formula & symmetry & functional & remark & net magnetic moment μ [μB/atom] \\
\hline
Zr3Ru3SiAs2 & P-62m & DFT (r2SCAN) & - & 0.00 \\
ErRh3B2 & P6/mmm & DFT-PBE & 4f moments left out & 0.00 \\
Li2Fe2(PO4)(P2O7) & Cm & PBE+U & - & 0.00 \\
AlLiNa$_{2}$P$_{2}$ & P$\bar{4}$m2 & DFT (r2SCAN) & - & 0.00 \\
B$_{2}$FO$_{4}$Sc & Amm2 & DFT (r2SCAN) & - & 0.00 \\
Ba$_{2}$O$_{3}$SSi & R$\bar{3}$m & DFT-PBE & - & 0.00 \\
CaZrAsN & R-3m & DFT (r2SCAN) & - & 0.00 \\
N$_{2}$SeTh$_{2}$ & P$\bar{3}$m1 & DFT (r2SCAN) & - & 0.00 \\
F$_{8}$V$_{3}$ & C2/m & r²SCAN+U & the magnetic order is undecided & 0.64 \\
CdHgS$_{2}$ & P3m1 & r²SCAN+rVV10 & - & 0.00 \\
LiYbAs & Pnma & r²SCAN+rVV10 & - & 0.00 \\
Li$_{2}$O$_{2}$ (dilithium peroxide) & P$\bar{6}$m2 & PBE0 & - & 0.00 \\
NdAl2Si2 & P-3m1 & DFT-PBE & 4f moments left out & 0.00 \\
Ir$_{2}$Ni$_{7}$Pt$_{5}$Ta$_{6}$ & Cm & DFT (r2SCAN) & - & 0.00 \\
AlHfRh & Pnma & DFT (r2SCAN) & - & 0.00 \\
H$_{2}$SnTi$_{3}$ & P4$_{2}$/mmc & DFT (r2SCAN) & the magnetic order is undecided & 0.22 \\